ordered Hf$_{0.5}$Zr$_{0.5}$O$_2$ [Pc, No. 7] / an optimally tuned hybrid with spin-orbit coupling / calculated energy band gap 6.17 eV
NiGeS [R3] / HSE / calculated energy band gap 0.42 eV
Na$_3$AlF$_6$ (sodium aluminum hexafluoride) [Fm$\bar{3}$m, No. 225] / HSE / calculated energy band gap 8.40 eV
Ba$_2$NbO$_3$F$_2$ [I4mm, No. 107] / r2SCAN+rVV10 / calculated energy band gap 0.00 eV